{"compound": "underdense amorphous InGaZnO4 of density 4.75 g/cm³", "system": "24 In atoms, non-defective cell, melt-quench realization 2", "method": "DFT (r2SCAN)", "remark": "not checked against measurements; a learned potential made the glass", "initial-state In 1s core-electron binding energy (CEBE) relative to the mean of all In atoms, averaged across the 4 with bonds to 4 O [eV]": 0.11, "initial-state In 1s core-electron binding energy (CEBE) relative to the mean of all In atoms, averaged across the 15 with bonds to 5 O [eV]": -0.01, "initial-state In 1s core-electron binding energy (CEBE) relative to the mean of all In atoms, averaged across the 5 with bonds to 6 O [eV]": -0.05}
{"compound": "amorphous mixed oxide of indium, gallium and zinc in the atomic proportions 2:1:1", "system": "36 In atoms, non-defective cell, melt-quench realization 6", "method": "DFT (r2SCAN)", "remark": "not checked against measurements; a learned potential made the glass", "initial-state In 1s core-electron binding energy (CEBE) relative to the mean of all In atoms, averaged across the 14 with bonds to 5 O [eV]": -0.03, "initial-state In 1s core-electron binding energy (CEBE) relative to the mean of all In atoms, averaged across the 21 with bonds to 6 O [eV]": 0.01}